cubic LaRh2(100) deposited on A15 Nb3Au(100)
functional: r2SCAN+rVV10
work of separation: 4.55 J/m²
minimum atom–atom distance between film and substrate: 2.69 Å
Φ(LaRh2) − Φ(Nb3Au): -0.00615 eV

cubic PbS(110) deposited on cubic CdS(110), fit 2
functional: r2SCAN+rVV10
work of separation: 0.900 J/m²
minimum atom–atom distance between film and substrate: 2.57 Å
potential step due to the interface dipole: -0.706 eV

trigonal SnS2(0001) deposited on orthorhombic BaGeO3(001)
functional: r2SCAN+rVV10
work of separation: 0.279 J/m²
minimum atom–atom distance between film and substrate: 3.01 Å
potential step due to the interface dipole: 0.339 eV

trigonal SnS2(0001) deposited on tetragonal HfO2(101)
functional: r2SCAN+rVV10
work of separation: 0.469 J/m²
minimum atom–atom distance between film and substrate: 3.06 Å
potential step due to the interface dipole: -0.707 eV

TiO2(100) (P4_2/mnm) deposited on orthorhombic Mg2SiO4(100)
functional: r2SCAN+rVV10
work of separation: 1.66 J/m²
minimum atom–atom distance between film and substrate: 1.94 Å
potential step due to the interface dipole: 2.61 eV

fcc Au(111) deposited on rock-salt KI(100)
functional: r2SCAN+rVV10
remark: this method failed a lab check: work of separation
work of separation: 0.484 J/m²

hexagonal Ru(10-10) deposited on cubic Mg3NF3(100)
functional: r2SCAN+rVV10
remark: this method failed a lab check: work of separation
work of separation: 1.92 J/m²

cubic LiBr(100) deposited on monoclinic Li3TaO4(001)
functional: r2SCAN+rVV10
work of separation: 0.444 J/m²
minimum atom–atom distance between film and substrate: 1.88 Å
potential step due to the interface dipole: 0.681 eV

cubic TbHg(111) deposited on hexagonal AlN(0001)A, fit 3
functional: r2SCAN+rVV10
remark: this method failed a lab check: work of separation
work of separation: 3.35 J/m²

hexagonal BN(0001) deposited on rhombohedral Al4C3(0001)
functional: r2SCAN+rVV10
work of separation: 0.380 J/m²
minimum atom–atom distance between film and substrate: 3.38 Å
potential step due to the interface dipole: -0.312 eV

fluorite CaF2(110) deposited on tetragonal Cu2CdSnS4(001)
functional: r2SCAN+rVV10
work of separation: 0.412 J/m²
minimum atom–atom distance between film and substrate: 2.21 Å
potential step due to the interface dipole: -0.957 eV

bcc K(110) deposited on orthorhombic PtGe2(110)
functional: r2SCAN+rVV10
work of separation: 1.03 J/m²
minimum atom–atom distance between film and substrate: 3.18 Å
Φ(K) − Φ(PtGe2): -1.93 eV

fluorite CaF2(111) deposited on rhombohedral Al4C3(0001)
functional: r2SCAN+rVV10
work of separation: 0.429 J/m²
minimum atom–atom distance between film and substrate: 1.91 Å
potential step due to the interface dipole: -1.12 eV

orthorhombic YGe(010) deposited on cubic HfN(100)
functional: r2SCAN+rVV10
work of separation: 1.91 J/m²
minimum atom–atom distance between film and substrate: 2.61 Å
Φ(YGe) − Φ(HfN): 2.25 eV

fcc Cu(100) deposited on tetragonal VNi3(001), fit 2
functional: r2SCAN+rVV10
work of separation: 4.96 J/m²
minimum atom–atom distance between film and substrate: 2.53 Å
Φ(Cu) − Φ(VNi3): -0.199 eV

cubic ZnSe(100) deposited on cubic BaO(100)
functional: r2SCAN+rVV10
work of separation: 1.11 J/m²
minimum atom–atom distance between film and substrate: 1.94 Å
potential step due to the interface dipole: 2.61 eV

cubic BaO(100) deposited on orthorhombic V2MoO8(100)
functional: r2SCAN+rVV10
work of separation: 2.21 J/m²
minimum atom–atom distance between film and substrate: 1.84 Å
potential step due to the interface dipole: -3.64 eV

cubic NaBr(100) deposited on zinc-blende ZnTe(100), fit 2
functional: r2SCAN+rVV10
work of separation: 0.385 J/m²
minimum atom–atom distance between film and substrate: 2.80 Å
potential step due to the interface dipole: -1.04 eV

Fm-3m K2SnCl6(110) on Fm-3m Mg2Sn(110)
functional: r2SCAN+rVV10
work of separation: 1.06 J/m²
minimum atom–atom distance between film and substrate: 2.40 Å
potential step due to the interface dipole: 0.402 eV

cubic GaAs(111)B deposited on rhombohedral Sb2TeSe2(0001)
functional: r2SCAN+rVV10
work of separation: 0.359 J/m²
minimum atom–atom distance between film and substrate: 2.69 Å

rock-salt MgO(100) deposited on cubic Ge(111), fit 2
functional: r2SCAN+rVV10
work of separation: 0.659 J/m²
minimum atom–atom distance between film and substrate: 1.98 Å
potential step due to the interface dipole: -1.83 eV

cubic KCl(110) deposited on orthorhombic MgB4(101), fit 2
functional: r2SCAN+rVV10
work of separation: 0.683 J/m²
minimum atom–atom distance between film and substrate: 2.38 Å
potential step due to the interface dipole: -0.506 eV

cubic La2O3(110) deposited on tetragonal BaSrTi2O6(100) [perovskite (110)]
functional: r2SCAN+rVV10
work of separation: 1.29 J/m²
minimum atom–atom distance between film and substrate: 1.87 Å
potential step due to the interface dipole: -2.04 eV

orthorhombic YGe3(021) deposited on cubic BeS(110)
functional: r2SCAN+rVV10
remark: this method failed a lab check: work of separation
work of separation: 0.346 J/m²